DFT-r2SCAN run on barium calcium lanthanum nitride (Ba₃CaLa₂N₄) (No. 6), at a pressure of 6 GPa finished: longest La bond length in the first coordination shell = 2.656 Å, change in cell volume = -14.26 %